Computed values

- KGe3As3 (space group Pnma): r2SCAN+rVV10 computed energy band gap 0.90 eV
- Zn2SnSiN4 (space group Pmn21), Al on Sn's site: the study of a defect (r2SCAN, against HSE06's band edges) mid-gap defect formation energy in the most favourable chemical-potential limit 0.84 eV
- LiMg6GaO8 (space group P4/mmm): r2SCAN (on a learned potential's structures, which DFT didn't relax again where its forces were small, with any size correction from that potential's own relaxations) migration energy Em of Cu_i along the easiest route 2.048 eV
- ZrTa (space group Fd-3m), no spin: DFT-r2SCAN mass density 10.72 g/cm3, cohesive energy Ec 6.78 eV/atom, density of states at the Fermi level 1.075 per eV per atom
- Sr24Hf6O35Te (space group P1): DFT-r2SCAN ΔHf -3.13 eV/atom
- BeB2C2 (space group Pmmn): the study of doping limits (r2SCAN, against HSE06's band edges) E_CBM − E_pin for n-type doping -1.485 eV, lowest Fermi level attainable by p-type doping, referenced to the VBM 0.43 eV
- CoTeO3 (space group Pnma): DFT-HSE06 ΔHf -1.16 eV/atom
- CdGaBO4 (space group I-4), element: Ga: an NMR calculation (GIPAW in r2SCAN-L) maximum NMR shielding span over all gallium-71 sites 30 ppm
- Zr2Sb2H (space group C2/m): r2SCAN+rVV10 G 65 GPa, tensile modulus 160 GPa
- Tb2SnTe (space group I41/amd): DFT-r2SCAN G 37 GPa, tensile modulus 91 GPa
- Ca2Cl3F (space group C2/m): r2SCAN+rVV10 ΔHf -3.13 eV/atom
- PdAuIn2 (space group P-3m1), (11-20)-oriented surface: RPBE workfunction 4.02 eV
- Ag2CdSnTe3S (space group Cm), Sn antisite on the Cd site (SnCd): the study of a defect in DD-RSH-CAM (with r2SCAN+rVV10's lattice and size correction) DD-RSH-CAM donor transition level below the conduction band minimum 0.67 eV, deepest defect level from the nearest band edge (DD-RSH-CAM) 0.25 eV
- YZr3N4 (space group C2/m): r2SCAN, quasi-harmonic to first order average linear CTE at room temperature (r2SCAN) 6.9 ×10⁻⁶ K⁻¹, average linear thermal expansion coefficient from 300 to 1000 K calculated with r2SCAN 8.1 ×10⁻⁶ K⁻¹, mode-averaged Grüneisen parameter at room temperature calculated with the r²SCAN functional 1.80, r2SCAN thermal pressure coefficient at room temperature 4.79 MPa/K
- Ca2Pd5As2 (space group P4/mmm), (100)-oriented surface: RPBE CO adsorption energy using the revised PBE functional of Hammer, Hansen and Nørskov -1.57 eV
- Al2MoO6 (space group P42/mnm): DFT-HSE06 volume per atom 9.5 Å³/atom
- TiMo7 (space group P4/mmm): DFT-r2SCAN ΔHf -0.09 eV/atom
- Cu2Zn (space group P-3m1): DFT-r2SCAN volume per atom 12.2 Å³/atom
- Li5InSe4 (space group Pmmn): DFT-r2SCAN ε∞ (r2SCAN) 4.40
- kusachiite (copper bismuth oxide), (112)-oriented surface: r2SCAN+U specific surface energy 0.60 J m⁻²
- gamma-Ni31Si12, Ne at an interstitial site (Ne(i)): DFT-r2SCAN (remark: with one Ni atom pushed out of its site) relaxation volume of one Ne interstitial 16.8 Å³
- NaGeN (space group P63mc): DFT-r2SCAN net magnetization 0.00 μB per atom
- FePd5 (space group Cmmm), (010)-oriented surface: DFT-r2SCAN r2SCAN energy change on adsorption of H2O without dissociation -0.38 eV
- AgIn5Se4S4 (space group P-42m): r2SCAN+rVV10 volume per atom 26.9 Å³/atom